harmonic transition-state theory on optB88-vdW//rev-vdW-DF2 gives the reaction Ir(cyclo[CCHCHCHCH])(C2H4)2* → Ir(C2H4)2* + cyclo[CCHCHCHCH]* on Si-terminated IrSi(011) (axes b < a < c) (remark: the same calculation in rev-vdW-DF2 missed its lab check on barriers) a log10 of the forward rate constant in s⁻¹ at 200 °C of 3.0, a log10 of the forward rate constant in s⁻¹ at 300 °C of 4.8, a log10 of the forward rate constant in s⁻¹ at 400 °C of 6.1 and a log10 of the backward rate constant in site⁻¹ s⁻¹ at 300 °C and unit coverages of 3.2.

harmonic transition-state theory on RPBE//rev-vdW-DF2 predicts that the reaction ZnCl* → Zn* + Cl* on Mo(110) has a log10 of the forward rate constant in s⁻¹ at 200 °C of 12.1, a log10 of the forward rate constant in s⁻¹ at 300 °C of 12.2, a log10 of the forward rate constant in s⁻¹ at 400 °C of 12.3 and a log10 of the backward rate constant in site⁻¹ s⁻¹ at 300 °C and unit coverages of 8.2.

harmonic transition-state theory on RPBE//rev-vdW-DF2 predicts that the reaction IrCl(CO)3* + BH2* → Ir(CO)3* + BH2Cl* on Ir(111) (remark: only an estimate, as no saddle converged; further bonds break past the saddle) has a common logarithm of the rate constant of the forward reaction in s⁻¹ per site, at 200 °C and unit coverages of 7.0, a common logarithm of the rate constant of the forward reaction in s⁻¹ per site, at 300 °C and unit coverages of 7.9, a common logarithm of the rate constant of the forward reaction in s⁻¹ per site, at 400 °C and unit coverages of 8.6 and a log10 of the backward rate constant in site⁻¹ s⁻¹ at 300 °C and unit coverages of 4.6.

harmonic transition-state theory on optB88-vdW//rev-vdW-DF2 predicts that NH_ads → H_ads + N_ads on the (10-15) surface of ruthenium (remark: the same calculation in rev-vdW-DF2 missed its lab check on barriers) has a log10 of the forward rate constant in s⁻¹ at 200 °C of 3.2, a log10 of the forward rate constant in s⁻¹ at 300 °C of 4.9, a log10 of the forward rate constant in s⁻¹ at 400 °C of 6.2 and a log10 of the backward rate constant in site⁻¹ s⁻¹ at 300 °C and unit coverages of 1.6.

harmonic transition-state theory on RPBE//rev-vdW-DF2 gives Ni(tmeda)Cl2 + AlCl3 → Ni(tmeda)Cl + AlCl4 with each species adsorbed on Al/Ni-terminated NiAl(110) (tmeda: tetramethylethylenediamine) (remark: the path may rise further; a lower minimum lies just before the saddle; only an estimate, as no saddle converged; further bonds break past the saddle) a common logarithm of the rate constant of the forward reaction in s⁻¹ per site, at 200 °C and unit coverages of 3.0, a common logarithm of the rate constant of the forward reaction in s⁻¹ per site, at 300 °C and unit coverages of 4.6 and a common logarithm of the rate constant of the forward reaction in s⁻¹ per site, at 400 °C and unit coverages of 5.7.

harmonic transition-state theory on rev-vdW-DF2 predicts that the surface reaction TiBr2(a) → TiBr(a) + Br(a) on the Si termination of TiSi(210) (unit cell axes b < c < a) (remark: this method missed its lab check on barriers; the saddle has no imaginary mode on a rigid slab) has a log10 of the forward rate constant in s⁻¹ at 200 °C of 2.0, a log10 of the forward rate constant in s⁻¹ at 300 °C of 3.9, a log10 of the forward rate constant in s⁻¹ at 400 °C of 5.2 and a log10 of the backward rate constant in site⁻¹ s⁻¹ at 300 °C and unit coverages of 12.7.

harmonic transition-state theory on rev-vdW-DF2 gives the reaction CH3CH2C(O)CCHCHCH* → CH3CH2C(O)CCHCHC* + H* on Co(0001) (remark: this method missed its lab check on barriers) a log10 of the forward rate constant in s⁻¹ at 200 °C of 9.4, a log10 of the forward rate constant in s⁻¹ at 300 °C of 10.2, a log10 of the forward rate constant in s⁻¹ at 400 °C of 10.7 and a log10 of the backward rate constant in site⁻¹ s⁻¹ at 300 °C and unit coverages of 8.7.

harmonic transition-state theory on r2SCAN+rVV10//rev-vdW-DF2 gives the reaction Mo((CH3)3CN)2(N(CH3)2)2* → Mo(CH3C(CH2)(CH3)N)((CH3)3CN)(N(CH3)2)2* + H* on Si-terminated Mo3Si(110) (remark: the same calculation in rev-vdW-DF2 missed its lab check on barriers) a log10 of the forward rate constant in s⁻¹ at 200 °C of -2.7, a log10 of the forward rate constant in s⁻¹ at 300 °C of 0.0, a log10 of the forward rate constant in s⁻¹ at 400 °C of 2.0, a log10 of the backward rate constant in site⁻¹ s⁻¹ at 300 °C and unit coverages of -1.6 and a log10 of the reaction probability per incident gas molecule at 300 °C of 0.0.

harmonic transition-state theory on optB88-vdW//rev-vdW-DF2 gives the reaction SiH4* → SiH3* + H* on Ni/Si-terminated NiSi(111) precovered with 1.9 (Cp) per nm² (slab cell with a surface area of 1.54 nm²) (remark: the same calculation in rev-vdW-DF2 missed its lab check on clean surfaces' barriers; the surface itself rearranges) a log10 of the forward rate constant in s⁻¹ at 200 °C of 9.0, a log10 of the forward rate constant in s⁻¹ at 300 °C of 9.2, a log10 of the forward rate constant in s⁻¹ at 400 °C of 9.3, a log10 of the backward rate constant in site⁻¹ s⁻¹ at 300 °C and unit coverages of -0.4 and a log10 of the reactive sticking probability at 300 °C, assuming no blocking by the layer of -1.3.

harmonic transition-state theory on RPBE//rev-vdW-DF2 predicts that the reaction Mo(NH2)I4* → Mo(HI)(NH)I3* on Mo/N-terminated β-Mo2N(001) (remark: only an estimate, as no saddle converged) has a log10 of the forward rate constant in s⁻¹ at 200 °C of -0.1, a log10 of the forward rate constant in s⁻¹ at 300 °C of 2.5 and a log10 of the forward rate constant in s⁻¹ at 400 °C of 4.4.

harmonic transition-state theory on rev-vdW-DF2 gives scission of CHNH* into CNH* and H* on γ-TiAl(110) terminated by Al (remark: this method missed its lab check on barriers) a log10 of the forward rate constant in s⁻¹ at 200 °C of 11.4, a log10 of the forward rate constant in s⁻¹ at 300 °C of 11.7, a log10 of the forward rate constant in s⁻¹ at 400 °C of 12.0 and a log10 of the backward rate constant in site⁻¹ s⁻¹ at 300 °C and unit coverages of 7.8.

harmonic transition-state theory on rev-vdW-DF2 predicts that the dissociation of Sc(CH3C(CH2)CH3)Br2* into ScBr2* and CH3C(CH2)CH3* on Al/Sc-terminated Al3Sc(111) (remark: this method missed its lab check on barriers) has a log10 of the forward rate constant in s⁻¹ at 200 °C of 4.5, a log10 of the forward rate constant in s⁻¹ at 300 °C of 5.7, a log10 of the forward rate constant in s⁻¹ at 400 °C of 6.6 and a log10 of the backward rate constant in site⁻¹ s⁻¹ at 300 °C and unit coverages of 8.9.

harmonic transition-state theory on RPBE//rev-vdW-DF2 gives dissociation of adsorbed Al(C2H5)2Cl into Al(C2H5)2* and Cl* on Al-terminated θ-CuAl2(001) a log10 of the forward rate constant in s⁻¹ at 200 °C of 9.1, a log10 of the forward rate constant in s⁻¹ at 300 °C of 9.6, a log10 of the forward rate constant in s⁻¹ at 400 °C of 10.0, a log10 of the backward rate constant in site⁻¹ s⁻¹ at 300 °C and unit coverages of 12.2 and a log10 of the reaction probability per incident gas molecule at 300 °C of -3.9.

harmonic transition-state theory on optB88-vdW//rev-vdW-DF2 predicts that the reaction iPr-amd* + H2O2* → HiPr-amd* + OOH* on Cu(111) (HiPr-amd: N,N'-diisopropylacetamidine, iPr-amd: N,N'-diisopropylacetamidinate) (remark: the same calculation in rev-vdW-DF2 missed its lab check on barriers) has a common logarithm of the rate constant of the forward reaction in s⁻¹ per site, at 200 °C and unit coverages of 11.1, a common logarithm of the rate constant of the forward reaction in s⁻¹ per site, at 300 °C and unit coverages of 11.0, a common logarithm of the rate constant of the forward reaction in s⁻¹ per site, at 400 °C and unit coverages of 11.0 and a log10 of the backward rate constant in site⁻¹ s⁻¹ at 300 °C and unit coverages of 9.3.

harmonic transition-state theory on RPBE//rev-vdW-DF2 predicts that the elementary step AlF2* + * → AlF* + F* on Al3Ti(110) with Al termination has a log10 of the forward rate constant in s⁻¹ at 200 °C of 7.0, a log10 of the forward rate constant in s⁻¹ at 300 °C of 8.0, a log10 of the forward rate constant in s⁻¹ at 400 °C of 8.8 and a log10 of the backward rate constant in site⁻¹ s⁻¹ at 300 °C and unit coverages of 12.0.

harmonic transition-state theory on rev-vdW-DF2 gives the reaction AlH(N(CH3)2)2* → Al(N(CH3)2)2* + H* on Al/Co-terminated CoAl(110) (remark: this method missed its lab check on barriers) a log10 of the forward rate constant in s⁻¹ at 200 °C of 13.0, a log10 of the forward rate constant in s⁻¹ at 300 °C of 13.1, a log10 of the forward rate constant in s⁻¹ at 400 °C of 13.1, a log10 of the backward rate constant in site⁻¹ s⁻¹ at 300 °C and unit coverages of 12.6 and a log10 of the reaction probability per incident gas molecule at 300 °C of 0.0.